monoclinic HfO2, H interstitial (H_i), charge -1, C1 symmetry, local vibrational mode: the 2nd highest of 3; r2SCAN; share of the mode's kinetic energy (on the defect's H): 0.97
HfZrO4 (Pc), C on O's site next to interstitial H, polar orthorhombic phase, Hf and Zr in alternate (001) planes, charge +3, at a 3-fold site of O, C1 symmetry, local vibrational mode: the 4th highest of 5; r2SCAN (remark: the structure may be metastable in r2SCAN); share of the mode's kinetic energy (on the defect's C): 0.61; share of the mode's kinetic energy (on an O 1.44 Å from the defect's C): 0.28; share of the mode's kinetic energy (on an O 1.46 Å from the defect's C): 0.10
4H-SiC, interstitial Si (Si_i), 4H polytype, charge 0, Cs symmetry, local vibrational mode: the 3rd highest of 4 found about its light atoms, mostly of atoms other than the defect's Si, in a phonon gap; r2SCAN (remark: further local modes may be missing); share of the mode's kinetic energy (on a C 1.77 Å from the defect's Si): 0.29; share of the mode's kinetic energy (on a C 2.03 Å from the defect's Si, the higher in share of 2 such): 0.18; share of the mode's kinetic energy (on a C 2.03 Å from the defect's Si, the lower in share of 2 such): 0.09; share of the mode's kinetic energy (on the defect's Si): 0.09; share of the mode's kinetic energy (on a Si 2.33 Å from the defect's Si): 0.05; share of the mode's kinetic energy (on a Si 2.34 Å from the defect's Si): 0.03
α-quartz SiO2, C–Li defect pair (C_Si–Li_i), charge -1, C1 symmetry, local vibrational mode: the 3rd highest of 3, in a phonon gap; r2SCAN; share of the mode's kinetic energy (on an O 1.35 Å from the defect's C): 0.38; share of the mode's kinetic energy (on the defect's C): 0.25; share of the mode's kinetic energy (on an O 1.33 Å from the defect's C): 0.13; share of the mode's kinetic energy (on a nearby Si, the higher in share of 2 such): 0.09; share of the mode's kinetic energy (on a nearby Si, the lower in share of 2 such): 0.07; angle of the motion from the c axis (for the defect's C): 80 degrees
bixbyite In2O3 (Ia-3), N incorporated on the O sublattice (N_O), charge 0, C1 symmetry, local vibrational mode: the only one, mainly a stretch of In-N; r2SCAN (remark: may lie within the host's longitudinal optical band); share of the mode's kinetic energy (on the defect's N): 0.63; share of the mode's kinetic energy (on a nearby O): 0.11; share of the mode's kinetic energy (on an In 2.13 Å from the defect's N): 0.02; angle of the motion from a ⟨111⟩ direction (for the defect's N): 23 degrees
alpha-Al2O3, Mg–H defect pair (Mg_Al–H_i), charge +2, C1 symmetry, local vibrational mode: the 3rd highest of 3, a bend or wag of H across its bond to O; r2SCAN; share of the mode's kinetic energy (on the defect's H): 0.91; share of the mode's kinetic energy (on an O 1.00 Å from the defect's H): 0.05; angle of the motion from the c axis (for the defect's H): 81 degrees
diamond cubic Si (Fd-3m), C on Si's site next to Sn on Si's site, charge 0, C3v symmetry, local vibrational mode: the 2nd highest of 2; r2SCAN; share of the mode's kinetic energy (on the defect's C): 0.77; share of the mode's kinetic energy (on a Si 1.98 Å from the defect's C, the highest in share of 3 such): 0.05; share of the mode's kinetic energy (on a Si 1.98 Å from the defect's C, the 2nd highest in share of 3 such): 0.05; share of the mode's kinetic energy (on a Si 1.98 Å from the defect's C, the 3rd highest in share of 3 such): 0.05; angle of the motion from a ⟨111⟩ direction (for the defect's C): 1 degrees
wurtzite GaN (P63mc), Sc on Ga's site next to interstitial H, charge +1, Cs symmetry, local vibrational mode: the 3rd highest of 5, a bend or wag of H across its bond to N; r2SCAN; share of the mode's kinetic energy (on the defect's H): 0.96; angle of the motion from the c axis (for the defect's H): 89 degrees
InGaZnO4 (P2/m), N–H defect pair (N_O–H_i), Ga and Zn ordered in rows, charge 0, Cs symmetry, local vibrational mode: the highest of 3, mainly a stretch of N-H; r2SCAN; share of the mode's kinetic energy (on the defect's H): 0.94; share of the mode's kinetic energy (on the defect's N): 0.06
zincblende InP (F-43m), Be–H defect pair (Be_In–H_i), charge 0, C3v symmetry, local vibrational mode: the highest of 7 found about its light atoms, mainly a stretch of P-H; r2SCAN (remark: further local modes may be missing); share of the mode's kinetic energy (on the defect's H): 0.97; share of the mode's kinetic energy (on a P 1.42 Å from the defect's H): 0.03; angle of the motion from a ⟨111⟩ direction (for the defect's H): 0 degrees
baddeleyite (ZrO2), C interstitial (C_i), charge +2, C1 symmetry, local vibrational mode: the 3rd highest of 3; r2SCAN (remark: may lie within the host's longitudinal optical band); share of the mode's kinetic energy (on an O 1.31 Å from the defect's C): 0.45; share of the mode's kinetic energy (on an O 1.32 Å from the defect's C): 0.40; share of the mode's kinetic energy (on the defect's C): 0.11
beta-Si3N4, C–O defect pair (C_N–O_N), charge 0, Cs symmetry, local vibrational mode: the only one, mainly a stretch of Si-C; r2SCAN; share of the mode's kinetic energy (on the defect's C): 0.76; share of the mode's kinetic energy (on a Si 1.71 Å from the defect's C): 0.12; share of the mode's kinetic energy (on a Si 1.75 Å from the defect's C): 0.02; angle of the motion from the c axis (for the defect's C): 89 degrees